Calculations on orthorhombic CuGaSTe (space group I212121, no. 24) with SevenNet-l3i5 (machine-learned potential) yield a shear modulus (Hill average) of 21.05 GPa, a Young's modulus (Hill average) of 56.42 GPa, a Poisson's ratio (Hill average) of 0.340, a longitudinal speed of sound in a polycrystal of 4.090 km/s, a transverse speed of sound in a polycrystal of 2.014 km/s and an elastic Debye temperature of 235.3 K.
Calculations on W2TiAl (space group P42/mmc) with HISS yield a density of states within about 0.2 eV of the Fermi level of 0.766 states/eV per atom.